With r2SCAN meta-GGA, we obtain for a neutral vacancy on the Si sublattice in ZrRuNiSi₂ in #119 (25-atom cell, from the pure elements) a formation energy of 3.17 eV.